ordered FeGe0.5Si0.5 [P4/mmm, No. 123] | r²SCAN | bulk elastic modulus 236 GPa
AgSeO4 [C2/c, No. 15] | r²SCAN | bulk elastic modulus 21 GPa
AgAsO4 [C2/c, No. 15] | r2SCAN+U | bulk elastic modulus 28 GPa
Ba2UN3 [Cmme, No. 67] | r²SCAN | bulk elastic modulus 57 GPa
Zn2Al2S5 [P2_1, No. 4] | r²SCAN | bulk elastic modulus 47 GPa
Sc7Au2Te2 [Imm2, No. 44] | r²SCAN | bulk elastic modulus 79 GPa
Bi3Se2S [P-3m1] | r2SCAN+rVV10 | bulk elastic modulus 36 GPa
GeO [P2_12_12_1, No. 19] | r²SCAN | bulk elastic modulus 30 GPa